Calculated properties

| Formula | Space group | System | Functional | Remark | Result |
|---|---|---|---|---|---|
| oxygen vacancy near the interface between Al$_2$O$_3$ and Ga-terminated GaSb(001) | - | 0.2 Å into the amorphous Al2O3 from interface 1, the upper cation-terminated (001) face of GaSb against Al2O3, total charge +1, reaction: H in the O vacancy → the vacancy + H on a nearby anion | r2SCAN + harmonic transition-state theory | one path at one site in one model; only H's modes are counted; no tunnelling; not checked against measurements | kinetic isotope effect on the forward rate, hydrogen over deuterium (at 125 °C) 1.5; kinetic isotope effect on the forward rate, hydrogen over deuterium (at 400 °C) 1.5 |
| ScF$_3$(100) (6-fold coordinated site) | - | ligand transfer F* + Si(CH3)4 → CH3* + SiF(CH3)3, which hands CH3 to a top Sc atom (originally bonded to 6 F), periodic surface cell, 1.62 nm² in area | rev-vdW-DF2//r2SCAN+rVV10 | not checked against measurements | adsorption energy before reaction (negative if bound) -0.71 eV; reaction energy (from the separated reactants to the separated products) 1.24 eV; reaction energy (from the separated reactants to the adsorbed products, before desorption) 0.57 eV; desorption energy of the gaseous product 0.67 eV; reaction energy (from the separated reactants to the separated products, in the surface's lowest form found) 1.04 eV |
| surface reaction SiH$_3$Cl(ads) → SiH$_2$Cl(ads) + H(ads) on Co/Si-terminated CoSi(100) initially covered with PF$_3$ at 4.3 per nm² | - | slab area 1.17 × 10⁻¹⁴ cm² per cell | RPBE//rev-vdW-DF2 | it may split as it lands | activation barrier from the adsorbed reactant 0.20 eV |
| ferroelectric orthorhombic HfO$_2$ | - | nearest-neighbor $\mathrm{La_{Hf}}$–$\mathrm{H_{i}}$ pair, charge +1, spin 1/2, about C1 symmetry, nucleus: O with 1 O at 2.07 Å and 4 Hf at 2.21 to 2.29 Å, 2.07 Å from the atom with the most spin | r2SCAN on HSE06 geometries | a lower, rearranged state exists; the electron may be partly the host's own | quadrupole coupling eQVzz/h of ¹⁷O -5.81 MHz; net spin on the atom (in its Voronoi cell) 0.378 electrons |
| Co(0001) slab, initially bare, with H surface coverage of 28.5 atoms per square nanometre | - | reaction H(g) → H(surface), periodic surface cell, 0.63 nm² in area | rev-vdW-DF2//r2SCAN+rVV10 | r2SCAN+rVV10 missed its lab check; a lower structure may exist; its electronic state is in doubt | mean reaction energy (from zero up to this coverage) -2.70 eV |
| amorphous indium gallium zinc oxide with an atomic ratio of In:Ga:Zn = 1:4:1 | - | O atom (of a hydroxyl; neighbours Ga at 1.87 Å (which has 4 O), In at 2.24 Å (6 O), Zn at 2.49 Å (4 O); H at 0.973 Å; 0.97 Å from the defect) at interstitial H (charge +1; as a hydroxyl; nearest metals Ga at 2.3 Å, Ga at 2.6 Å, In at 2.7 Å, Zn at 3.0 Å and Ga at 3.2 Å) | r2SCAN with a full core hole | such values missed their lab check; a learned potential made the glass | shift of the onset of the O K-edge absorption (relative to the same atom without the defect) 2.28 eV; shift of the centroid of the O K-edge absorption (relative to the same atom without the defect) 1.02 eV |
| Cu | Fm-3m | randomly placed F atoms on Cu sites, 2.9 per 100 lattice sites | DFT (PBEsol) | many defects may have changed form on relaxing | density 9.09 g/cm³; volume change from the perfect crystal with as many sites (uncertain by 0.5 points or more) 0.5 % |
| gas-phase reaction Ir(NH$_2$)F$_5$ + NH$_3$ → Ir(NH$_2$)$_2$F$_4$ + HF | - | - | PW6B95-D3(BJ)//ωB97X-D3(BJ) | the same calculation in ωB97M-V missed its lab check on transition metals' reaction enthalpies; strong spin-orbit coupling is left out | reaction enthalpy at 298 K -76.4 kJ/mol |
| bilayer of GaSe-type Ga2SSe (S-Ga-Ga-Se from the bottom) on GaS in AbbA BccB stacking | - | stacking order: bottom → top, anions: uppercase, in-plane lattices: strained to match | optB86b-vdW | not checked against measurements; sensitive to the choice of valence shells | interlayer spacing between the facing atomic planes 3.111 Å |
| C | Fd$\bar{3}$m, cubic | $\mathrm{Re_{C}}$ defect, μ$_{tot}$(q = +1) = 2 μB, μ$_{tot}$(q = 0) = 1 μB | DD-r2SCAN | such values missed their lab check | emission width at 0 K (electron capture at charge +1) 0.14 eV; emission width at 0 K (hole capture at charge 0) 0.14 eV |
| intermediate in the aqueous cleavage of the Si-H bond of Si(SiH3)3-H (a cluster model of silicon) by OH⁻ | - | 6 further explicit waters, etchant at 1 mol/L, associative path; at this point: adduct | B3LYP-D4/C-PCM | - | Si-H distance (bond to the leaving group) 1.491 Å; Si-O distance (new bond) 1.771 Å; angle between the new bond and the bond to the leaving group 98 degrees |
| GaAs | - | nearest-neighbor $\mathrm{Sn_{Ga}}$–$\mathrm{Vac_{As}}$ pair, charge +1, spin 1/2, about Cs symmetry, nucleus: Ga with 4 As at 2.45 to 2.46 Å, 7.85 Å from the atom with the most spin | DD-PBE0 on HSE06 geometries | this charge is never the stable one; the isotropic part lacks core polarization | isotropic ⁶⁹Ga hyperfine coupling a 98.8 MHz; axial ⁶⁹Ga hyperfine coupling b (A∥ = a + 2b) 5.77 MHz |
| Ge/Si(001)-2×1 with its top layer made of Ge and nothing else adsorbed | - | reaction SbH* → Sb* + H* (decomposition of an adsorbed fragment; the group's H moves to a surface Ge atom that is bonded to its site) bridging neighbouring atoms of two dimers in one row (Ge and Ge), simulation box cross-sectional area: 2.36 nm2 | transition-state theory on rev-vdW-DF2//r2SCAN+rVV10 | r2SCAN+rVV10 missed its lab check on barriers; a state with two lone dangling bonds may have a lower, spin-polarized form | log10 of the rate constant of crossing the barrier in s⁻¹ (400 °C) 9.7; log10 of the rate constant of crossing the barrier in s⁻¹ (600 °C) 10.4; log10 of the rate constant of crossing the barrier in s⁻¹ (800 °C) 10.8; log10 of the rate constant of crossing the barrier in s⁻¹ (1000 °C) 11.2 |
| beta-Ga$_2$O$_3$ | - | nearest-neighbor $\mathrm{Mg_{Ga}}$–$\mathrm{Ga_{i}}$ pair, charge +1, spin 1/2, on the Ga site with 6 O at a mean 2.00 Å, about C1 symmetry, nucleus: O with 2 Ga at 1.82 Å and 1 Mg at 2.05 Å, 2.92 Å from the atom with the most spin | HSE06 hybrid DFT | this charge is never the stable one | net p spin on the atom (in its PAW sphere) 0.068 electrons |
| rutile (TiO$_2$) | - | $\mathrm{W_{Ti}}$ defect, charge 0, spin 1, about Cs symmetry, nucleus: W with 6 O at 1.87 to 1.99 Å, part of the defect, 3.61 Å from the atom with the most spin | HSE06 hybrid DFT | transition-metal guests' couplings missed their lab check; much of the isotropic part may be the PAW potential's error; the PAW potential made test molecules' isotropic parts too large; the orbital term is left out, and may be large; the isotropic part lacks core polarization; in a test radical the isotropic part was over 25% off the all-electron value | principal ¹⁸³W hyperfine value (smallest in size) -31.6 MHz; principal ¹⁸³W hyperfine value (middle in size) -34.5 MHz; principal ¹⁸³W hyperfine value (largest in size) -77.3 MHz |
| uncovered Al(111) surface | - | reaction Pt(MeCp)Me3 → Pt(MeCp)Me2* + Me* (dissociative adsorption), slab model with a 1.10 nm² lateral cell | r2SCAN+rVV10 | this method missed its lab check on barriers; a barrierless path may exist; a higher saddle may lie on the way; a lower path may exist; other bonds change too | reverse barrier 2.08 eV |
| the aqueous cleavage of the Si-O bond of Si(NH2)2(OH)-OSiH3 (a cluster model of silicon oxynitride) by water | - | 3 further explicit waters, in pure water, a second alternative to the lowest path found, associative path | ωB97M-V/SMD//B3LYP-D4 | this method missed its lab check | Gibbs energy barrier at 25 °C (largest rise from the reactants or any minimum reached first) 66.9 kJ/mol |
| uncovered Pt(111) surface | - | reaction WF6 → WF5* + F* (dissociative adsorption), slab model with a 1.07 nm² lateral cell | transition-state theory on r2SCAN+rVV10 | this method missed its lab check on barriers; a higher saddle may lie on the way; its electronic state is in doubt | log10 of the rate constant of crossing the barrier in s⁻¹ (from the adsorbed state, 300 °C) 3.8; log10 of the rate constant of crossing the barrier in s⁻¹ (from the adsorbed state, 400 °C) 5.1 |
| diamond cubic Si | Fd-3m | Sb on Si's site next to Te on Si's site, charge 0, spin 1/2, about C3v symmetry, nucleus: Si with 3 Si at 2.33 to 2.34 Å and 1 Te at 2.57 Å, with the most spin, mean of 3 alike | DD-PBE0 on HSE06 geometries | the cell is far too small for this state | net spin on the atom (in its Voronoi cell) 0.084 electrons |
| amorphous In$_2$O$_3$ (a-In$_2$O$_3$) | - | O atom (bonded to 3 In; 2.67 Å from the defect) at interstitial H (charge -1; as H on metal; nearest metals In at 1.9 Å, In at 2.1 Å, In at 2.9 Å, In at 3.3 Å and In at 3.4 Å) | HSE06 on r2SCAN geometries | such values missed their lab check; a learned potential made the glass; usually not the lowest form at this charge | quadrupole coupling C_Q of ¹⁷O 4.71 MHz |
| amorphous GaZnO_x (Ga/Zn = 5/1) | - | Ga atom (neighbours O at 1.81, 1.82, 1.83 and 1.89 Å; nearest metal Ga at 3.14 Å; 2.42 Å from the defect) at interstitial H (charge +1; as a hydroxyl; nearest metals Ga at 2.4 Å, Ga at 2.4 Å, Ga at 2.8 Å, Ga at 3.0 Å and Ga at 3.1 Å) | r2SCAN meta-GGA | not checked against measurements; a learned potential made the glass; without the cell's charged background, about 0.2 eV higher per unit of positive charge; with the core hole its sign may differ | initial-state Ga 1s binding-energy shift (relative to its element's mean in the defect-free film) 0.10 eV; initial-state Ga 1s binding-energy shift (relative to the same atom without the defect) 0.54 eV |
| an extra Co atom in amorphous GeS2 | - | charge +1, mean over cells' lowest sites | r2SCAN meta-GGA | this method missed its lab check; a learned potential made the glass; the guest binds to a flaw of the glass in some cells; charge or spin leaves the guest in some cells | distance from Co to its nearest atom 2.29 Å |
| BN | F-43m | Ti on B's site, in its lowest form at each charge | DD-r2SCAN | not checked against measurements | isotropic principal value of the elastic dipole (positive if it expands the crystal) (charge +1, Fermi level at the valence band top) 28.9 eV |
| 4H-SiC | P6$_3$mc, hexagonal | nearest-neighbor $\mathrm{N_{C}}$–$\mathrm{Ti_{Si}}$ pair, 4H polytype, charge +1, on the C site with 4 Si at 1.88 to 1.90 Å and the Si site with 4 C at 1.88 to 1.89 Å, atom: Ti with 3 C at 1.98 to 2.01 Å and 1 N at 2.03 Å, part of the defect | r2SCAN ΔSCF | such values missed their lab check, which had only other elements | core-level Ti 2p binding-energy shift (relative to Ti on Si's site at charge 0) 0.88 eV; initial-state part of the Ti 2p shift (relative to Ti on Si's site at charge 0) 0.93 eV; final-state (screening) part of the Ti 2p shift (relative to Ti on Si's site at charge 0) -0.05 eV |